DFT results

According to PBEsol with the coupling to phonons, RhPd2Be2 in I4/mmm has a Sommerfeld coefficient of 9.34 mJ/(mol K²).
At the r²SCAN+D4 level, NH2BrO4 in P1 shows a formation energy from the elements of -0.46 eV/atom.
According to r²SCAN, GdAcO3 in Pnma has a magnetic moment per atom of 0.00 μB per atom.
At the r²SCANh level, PbF2 (plumbous fluoride) in P-62m shows a formation energy from the elements of -2.54 eV/atom. In experiments on PbF2 (orthorhombic, Pnma), the formation enthalpy is -664 kJ/mol.